HSE06@PBE predicts that tetragonal HfSiO₄ (space group I4₁/amd) has a computed band-gap energy of 7.5 eV. In the lab, HfSiO4 (amorphous) shows a band gap of 6.0 eV.

GLLB-SC gives monoclinic ordered Cs₀.₄Li₀.₆Br (space group C2/m) a computed band-gap energy of 8.1 eV.

DFT-PBEsol gives the (010) surface plane of monoclinic SrCuBiS₃ (space group P2₁/m) (7.9 Å thick film) a computed band-gap energy of 1.2 eV.

DFT-HSE06 predicts that tetragonal AcZnPO (space group P4/nmm) has a computed band-gap energy of 1.3 eV.

DFT-HSE06 predicts that the (110) surface plane of cubic WCr (space group Pm3̄m) (10.6 Å thick film) has a computed band-gap energy of 0.0 eV.

r2SCAN+D3(BJ)-ATM predicts that tetragonal Y₄BiP₃S₄ (space group I4̄2m) has a computed band-gap energy of 0.0 eV.

rev-vdW-DF2 predicts that the (110) surface plane of tetragonal Zr₂AsN (space group P4/mmm) (10.1 Å thick film) has a computed band-gap energy of 0.0 eV.

DFT-HSE06 predicts that the (110) surface plane of cubic Sr₂Ir (space group Fm3̄m) (7.6 Å thick film) has a computed band-gap energy of 0.0 eV.

DFT-HSE06 gives the (0001) surface plane of trigonal Ti₆Sn₂O (space group P3̄m1) (18.9 Å thick film) a computed band-gap energy of 0.0 eV.

DFT-r2SCAN gives a (0001) film of Ni₂AgIn₂ (thickness ≈ 10 Å, indices referred to the ordered cell, Pd substituted for the outermost In) a computed band-gap energy of 0.0 eV.

DFT (LDA) gives the (001) surface of Cs3H2F (space group Immm) (6.5 Å film) a computed band-gap energy of 1.7 eV.

HISS+SOC predicts that the (010) surface plane of monoclinic In₂Ga₃P₂Sb₃ (space group Cm) (6.4 Å thick film) has a computed band-gap energy of 1.0 eV.

DFT (LDA) predicts that the (100) surface plane of tetragonal SrAg₂GeSi (space group I4mm) (6.6 Å thick film) has a computed band-gap energy of 0.0 eV.

HSE03 gives a sheet of monoclinic Hf₂TaS₃Te₃ (space group Cm) (1L) a computed band-gap energy of 0.0 eV.

DFT-HSE06 gives the (10-10) surface of Hf2VN3 (space group P-3m1) (10.8 Å film) (remark: doubtful) a computed band-gap energy of 0.0 eV.

HSEsol gives the (112̄0) surface plane of hexagonal CaAu₃Zn₃ (space group P6₃/m) (8.3 Å thick film) a computed band-gap energy of 0.0 eV.